DFT results

According to scalar-relativistic r2SCAN, an isolated neutral Y–Ir atom pair (lowest state found, E_int/Vnn, with Vnn the nuclear repulsion energy) (remark: not checked against measurements; lacks spin-orbit coupling, which matters here) has a screening function of the repulsive pair potential at 1.8 Å of -0.000110 and a screening function of the repulsive pair potential at 2 Å of -0.000243. According to PBEsol on r2SCAN+rVV10 geometries, (001)-oriented polar orthorhombic Hf0.5Zr0.5O2 (space group Pca2_1) between short-circuited (110)-oriented molybdenum electrodes (8 cation planes thick, ordered alloy, bcc Mo strained to fit the film, abrupt single-domain model, polarization counted from cubic fluorite, with 1/2 O added and 1/2 H added for each outermost cation at its top interface, polarized toward the top interface) (remark: not checked against measurements) has a top-interface n-type SBH change from its stoichiometric value of 0.09 eV. At the r2SCAN meta-GGA level, an In atom (bonded to 4 O at 2.03 to 2.13 Å) in a-InGaZnO4 at a low density of 5.24 g/cm³ (quenched sample no. 2, free of defects) (remark: such values missed their lab check, which had only other elements; a learned potential made the glass) shows a C_Q (e²qQ/h) of ¹¹⁵In of 221 MHz and a quadrupolar asymmetry parameter ηQ of 0.71. At the ωB97M-V//r2SCAN+rVV10 level, adsorbed TiF4 on the hydroxylated (-111) surface of monoclinic ZrO2, with 4.5 bridging OH groups per nm² (molecular adsorbate, areal density 0.75 nm⁻²) (remark: not checked against measurements; a bond of the surface opens) shows an adsorption energy (negative if bound) of -3.13 eV. According to HSE06 + transition-state theory with r2SCAN prefactors, V_O in a-In-Ga-O (In:Ga = 1:1) (number of atoms: 180, sample index: 7) (remark: a learned potential made the glass; not checked against measurements; corrected for the glass's own relaxation) has a lg(D / cm² s⁻¹) at 100 °C for q = +2 of -19.6, a lg(D / cm² s⁻¹) at 200 °C for q = +2 of -16.1, a lg(D / cm² s⁻¹) at 300 °C for q = +2 of -13.8 and a lg(D / cm² s⁻¹) at 400 °C for q = +2 of -12.2. At the HSE06 + Boltzmann transport with a constant mean free path level, BaPb3 (R-3m) (r2SCAN structure) (remark: the same calculation in r2SCAN missed its lab check; so anisotropic that a polycrystal's value can lie far from the mean) shows an ordinary low-field Hall coefficient RH for B ∥ a at 295 K (negative for electrons) of 4.80 ×10⁻¹⁰ m³/C, a 295 K low-field ordinary Hall coefficient (B along c, electrons negative, holes positive) of 5.67 ×10⁻¹⁰ m³/C and an ordinary Hall effect (OHE) coefficient averaged over orientations at 295 K (weak field, negative for electrons) of 5.09 ×10⁻¹⁰ m³/C. According to r2SCAN meta-GGA, P_i in ordered Hf0.5Zr0.5O2 (Cmmm) (remark: the spin is unsure; a lower state may be missing) has a P site-projected magnetic moment inside the PAW augmentation sphere, defect charge -4 of -0.03 μ_B. According to r2SCAN+rVV10, Hf0.5Zr0.5O2:Ti (Pca2₁, Ti on 6.25% of cation sites) ((001) layer, -1% biaxial strain, one quasi-random Hf15Zr15Ti2O64 structure, lowest polarization-inversion path found with no constraint on the path, 32 formula units) (remark: not checked against measurements; the path passes a structure below both polar states) has a ferroelectric switching barrier of 33.4 meV per formula unit. According to r2SCAN meta-GGA, the contact between (111)-oriented fcc Cu and (10-10)-oriented hcp Ru (stack order bottom → top, 10:5 coincidence-lattice match, strained by at most 1.8%, twist angle 19° between consecutive crystals' close-packed rows) (remark: this method missed its lab check; an idealized interface; it has moments that may be an artifact) has a work of adhesion between bottom Cu and top Ru of 3.37 J/m². At the rev-vdW-DF2 level, Ir(acac) adsorbed on Ir(211) (acac: acetylacetonate) shows a net QTAIM charge on the adsorbate of -0.19 e, a work function change upon adsorption at one adsorbate per 1.09 nm² of -1.10 eV and a harmonic ν_max of the adsorbate of 3061 1/cm. According to r2SCAN meta-GGA, Si on N's site in theta-TaN (P-6m2) (remark: a doubtful electronic state; not checked against measurements) has a defect relaxation volume of 12.3 Å³, a strain derivative of the formation energy under tensile biaxial strain in the (001) plane of -444 meV/% and a formation energy change per unit tensile strain under [100] uniaxial stress of -157 meV/%. At the r2SCAN meta-GGA level, Bi2Pd2Sr (P4/nmm) (r²SCAN geometry) (remark: without dispersion, so weakly bound layers or chains may lie too far apart) shows a ρ₀λ product along a (constant mean free path approximation) of 15.0 ×10⁻¹⁶ Ω m², a ρ₀λ product along c (constant mean free path approximation) of 49.0 ×10⁻¹⁶ Ω m² and a resistivity × mean free path (constant MFP, based on direction-averaged conductivity) of 19.6 ×10⁻¹⁶ Ω m². According to DD-PBE0 + transition-state theory with r2SCAN prefactors, hydrogen interstitial defect in amorphous In-Ga-Zn oxide of metal composition In:Ga:Zn = 1:4:1 (number of atoms: 174, sample index: 4) (remark: a learned potential made the glass; the activation energy is too high, to judge by measurements) has an activation energy of the defect's diffusivity at charge +1, 100 to 400 °C of 1.57 eV and a log10 of the diffusion pre-exponential factor D0 in cm²/s, charge state +1, 100 to 400 °C of -1.9. At the r2SCAN+rVV10 level, the 180° DW on (010) in o-Zr0.750Ce0.250O2 (Pca21) (tetragonal order parameter reversed, polar layers in phase, local symmetry Pbca, one randomly generated arrangement with 168 sites) shows a mean bond distance around Zr atoms in the domain interior of 2.174 Å, a mean bond distance around Ce atoms in the domain interior of 2.316 Å, a mean bond length dav of Zr in the domain-wall layer of 2.168 Å and a mean bond length dav of Ce in the domain-wall layer of 2.288 Å. At the a collision-limit estimate on PBE0-D3(BJ) level, the gas-phase reaction In(SiMe3)3 → In(SiMe3)2 + SiMe3 (remark: not checked against measurements) shows an upper-limit estimate of log10(k∞ / s⁻¹) at T = 200 °C of -7.3, an upper-limit estimate of log10(k∞ / s⁻¹) at T = 300 °C of -2.6 and an upper-limit estimate of log10(k∞ / s⁻¹) at T = 400 °C of 0.7. According to PBE0-D3(BJ)//ωB97X-D3(BJ), the gas-phase dissociative ionization e⁻ + Co(tBu-dad) → Co + tBu-dad⁺ + 2 e⁻ (tBu-dad: 1,4-di-tert-butyl-1,4-diazabutadiene) (remark: not checked against measurements; a ground state's spin is unsure) has a thermochemical threshold at 0 K of 10.23 eV.